First-principles data

r2SCAN gives Sr4PdAu3 [Pmm2, No. 25] a density of states within about 0.4 eV of the Fermi level of 0.496 states/eV per atom.

MS-PBEl gives the point defect Co_{Ni} (6-fold site) in Ni2AgAl3 [P3m1, No. 156] (1/8 substitution) a density of states within about 0.4 eV of the Fermi level of 0.519 states/eV per atom.

HSE06 gives Au7CuIn2Sb2 [Fmmm, No. 69] a density of states within about 0.4 eV of the Fermi level of 0.319 states/eV per atom.

HSE06 gives the (100) surface plane of TiCu2 [Cmcm, No. 63] (slab thickness = 15.7 Å) a density of states within about 0.4 eV of the Fermi level of 0.613 states/eV per atom.

rMGGAC gives W5Mo2C7 [P-6m2, No. 187] a density of states within about 0.4 eV of the Fermi level of 0.147 states/eV per atom.

HSE06 gives the point defect Sb_{Ta} in D022 TaAl3 (1/9 substitution) a density of states within about 0.4 eV of the Fermi level of 0.259 states/eV per atom.

mBEEF gives the point defect I_{Te} (next to 3 Sn) in HfSnSe2Te2 [P3m1, No. 156] (1/8 substitution) a density of states within about 0.4 eV of the Fermi level of 0.226 states/eV per atom.

HSE12s predicts that Nb9Pd25Au2 [Cm, No. 8] (near pair) has a density of states within about 0.4 eV of the Fermi level of 0.409 states/eV per atom.

r2SCAN+SOC gives Zr4PtGa [I422, No. 97] a density of states within about 0.4 eV of the Fermi level of 0.989 states/eV per atom.

TASK predicts that Ru2GaB [C2/c, No. 15] has a density of states within about 0.4 eV of the Fermi level of 0.379 states/eV per atom.

HSE06 predicts that Hf2V2C3N [C2/m, No. 12] has a density of states within about 0.4 eV of the Fermi level of 0.220 states/eV per atom.

r2SCAN+rVV10 gives the neutral point defect V_{Sc} (site 1 of 2) in Sc3ZrGa12 [P4/mmm, No. 123] (32-atom supercell) a density of states within about 0.4 eV of the Fermi level of 0.365 states/eV per atom.